First-principles data

Crystal & Space group & System & Functional & Remark & Average DOS within approximately ±0.2 eV of the Fermi level [states/eV per atom] \\
\hline
B$_{4}$Co$_{2}$FePd & Pm & - & PBE & doubtful & 0.230 \\
ordered Pt$_{3}$Ge$_{0.5}$Si$_{0.5}$ & P4/mmm & at 1.5 GPa & PBE & - & 0.366 \\